First-principles data

- wurtzite aluminium nitride, Fe_Al, charge -1, spin 2, about Cs symmetry, nucleus: Al with 4 N at 1.84 to 1.91 Å, 3.1 Å from the atom with the most spin, mean of 2 alike: r2SCAN on HSE06 geometries (remark: the isotropic part lacks core polarization) ²⁷Al Fermi contact coupling A_iso 3.55 MHz, axial part b of the aluminum-27 hyperfine interaction (A∥ = A_iso + 2b) 0.63 MHz